Crystal & Space group & System & Method & Remark & Result \\
\hline
hydroxylated ($\bar{1}$11) face of monoclinic-phase HfO$_{2}$ bearing 2.3 terminal and 2.3 bridging OH groups per square nanometer & - & surface O atom (bonded to Hf, and to Si of the adsorbate; accepting an H bond from O; level with the adsorbate-free surface's top heavy atom) beside the adsorbed product of the step O-H* + Si(nPr)Cl3 → O-Si(nPr)Cl2* + HCl, surface coverage 0.76 nm⁻² & r²SCAN on r²SCAN+rVV10 geometries & the product may have lower forms & Bader charge on O in the ground state -1.46 e; QTAIM charge of O in the presence of the core hole, including the hole's charge -0.85 e \\
amorphous InGaZnO4 with 6.9 OH per nm² & - & surface O atom (bonded to Ga, and to Si of the adsorbate; 0.1 Å above the adsorbate-free surface's top heavy atom) beside the adsorbed product of the step O-H* + SiH3(NiPr2) → O-SiH3* + HNiPr2, coverage 0.86 per nm² & r²SCAN on r²SCAN+rVV10 geometries & one small patch, and a learned potential made the glass; the surface is metastable, as it has a lower form; the product may have lower forms & Bader charge on O in the ground state -1.48 e; QTAIM charge of O in the presence of the core hole, including the hole's charge -0.83 e \\
HfZrO$_{4}$ (HZO) & Pc, monoclinic & strontium replacing hafnium ($\mathrm{Sr_{Hf}}$), polar orthorhombic, layer-by-layer Hf/Zr ordering on (001), defect charge -2 & r2SCAN meta-GGA & - & 2-atom average of the O net atomic charge (Bader) at 2.3 Å from the defect center -1.32 e; 2-atom average of the O net atomic charge (Bader) at 2.4 Å from the defect center -1.31 e; 3-atom average of the O net atomic charge (Bader) at 2.5 Å from the defect center -1.34 e; Bader charge on a single O atom at 3.1 Å from the defect centre -1.34 e; 4-atom average of the Zr net atomic charge (Bader) at 3.5 Å from the defect center 2.66 e; Bader charge on a single O atom at 3.5 Å from the defect centre -1.33 e \\
(101) face of alpha-cristobalite SiO$_{2}$ carrying 4.9 hydroxyls per square nanometre as single silanols & - & surface O atom (bonded to Si, and to Mo of the adsorbate; 0.4 Å below the adsorbate-free surface's top heavy atom) beside the adsorbed product of the step O-MoCl4* + N2H4 → O-MoCl3(NHNH2)* + HCl (earlier: MoCl5 binds at O-H and loses Cl as HCl), surface coverage 0.61 nm⁻² & r²SCAN on r²SCAN+rVV10 geometries & the product may have lower forms & Bader charge on O in the ground state -1.32 e; QTAIM charge of O in the presence of the core hole, including the hole's charge -0.81 e \\
monoclinic ZrO$_{2}$($\bar{1}$11) hydroxylated to 4.5 bridged OH groups/nm² & - & surface O atom (bonded to Zr, and to Zr of the adsorbate; 0.3 Å above the adsorbate-free surface's top heavy atom) beside the adsorbed product of the step (O)2Zr(C5H5)(NMe2)* + H2O → (O)2Zr(C5H5)(OH)* + HNMe2 (earlier: ZrCp(NMe2)3 binds at O-H and loses NMe2 as HNMe2, then the grafted group loses NMe2 as HNMe2 to another O-H), surface coverage 0.75 nm⁻² & r²SCAN on r²SCAN+rVV10 geometries & the product may have lower forms & Bader charge on O in the ground state -1.22 e; QTAIM charge of O in the presence of the core hole, including the hole's charge -0.76 e \\
amorphous Al$_{2}$O$_{3}$ surface at a coverage of 7.2 OH per nm² & - & surface O atom (bonded to H and Al, and to Al of the adsorbate; 0.1 Å below the adsorbate-free surface's top heavy atom) beside intact adsorbed AlMe3, surface coverage 0.90 nm⁻² & r²SCAN on r²SCAN+rVV10 geometries & one small patch, and a learned potential made the glass; the surface is metastable, as it has a lower form; at best metastable, as a reacted form is lower; a bond of the surface opens & Bader charge on O in the ground state -1.53 e; QTAIM charge of O in the presence of the core hole, including the hole's charge -0.92 e \\
clean (100)-oriented TiN surface & - & O atom (bonded to C, and to Ti of the surface; O-C 1.18 Å, O-surface Ti 2.25 Å; one of 2 alike) of intact adsorbed tricarbonyl(1,3-cyclohexadiene)ruthenium, surface coverage 0.86 nm⁻² & r²SCAN on r²SCAN+rVV10 geometries & - & Bader charge on O in the ground state -1.25 e; QTAIM charge of O in the presence of the core hole, including the hole's charge -0.79 e; Bader electron gain ΔN of the adsorbate in response to core ionization (overestimates the transferred charge) 0.74; CLS_max − CLS_min for O 1s over like atoms (initial state) 0.19 eV \\
pristine cobalt (0001) substrate & - & O atom (in OH; bonded to H, and to 3 Co of the surface) of reacted MeSO3H (split into CH3O2S (on Co) and OH (on Co)), surface coverage 1.19 nm⁻² & r²SCAN on r²SCAN+rVV10 geometries & other products may be lower & Bader charge on O in the ground state -1.27 e; QTAIM charge of O in the presence of the core hole, including the hole's charge -0.86 e; Bader electron gain ΔN of the adsorbate in response to core ionization (overestimates the transferred charge) 0.50 \\
m-HfO$_{2}$(010) with TiN(001) top and bottom electrodes & - & O atom (bonded to 3 Hf at 2.04 to 2.16 Å; 3.1 Å from the defect's centre; 4.4 Å into the monoclinic HfO2(010) from the electrode's outer plane) at N on O's site (2.1 Å into the monoclinic HfO2(010) from the electrode's outer plane) in a stack & r2SCAN meta-GGA & one small model of the interface; the stack has a lower, rebuilt form; includes a wider rearrangement of the stack; atoms move off their sites & Bader charge on O in the ground state -1.36 e; electron gain on the core-hole atom in bands within about 1 eV of the Fermi level 0.00 \\
amorphous Si$_{3}$N$_{4}$ with areal densities of 4.3 × 10¹⁴ NH$_{2}$/cm² and 4.3 × 10¹⁴ NH/cm² & - & O atom (in C9H10O2Ru; bonded to C) of reacted RuCpEt(CO)2 (inserted into a surface Si-N bond), surface coverage 0.86 nm⁻² & r²SCAN on r²SCAN+rVV10 geometries & one small patch, and a learned potential made the glass; the surface is metastable, as it has a lower form; other products may be lower & Bader charge on O in the ground state -1.21 e; QTAIM charge of O in the presence of the core hole, including the hole's charge -0.73 e; Bader electron gain ΔN of the adsorbate in response to core ionization (overestimates the transferred charge) 0.15 \\
hexagonal La$_{2}$O$_{3}$ with a bare (0001) surface & - & surface O atom (bonded to 4 La; 1.0 Å below the adsorbate-free surface's top heavy atom) beside the adsorbed product of the step Hf(NMe2)4 → Hf(NMe2)3* + NMe2*, surface coverage 0.83 nm⁻² & r²SCAN on r²SCAN+rVV10 geometries & the product may have lower forms & Bader charge on O in the ground state -1.35 e \\
ZnO (zinc oxide) & - & tin replacing zinc ($\mathrm{Sn_{Zn}}$), q = +2 & r2SCAN meta-GGA & - & 4-atom average of the O net atomic charge (Bader) at 2.0 Å from the defect center -1.26 e; Bader charge on a single O atom at 3.1 Å from the defect centre -1.28 e; 10-atom average of the Zn net atomic charge (Bader) at 3.3 Å from the defect center 1.28 e \\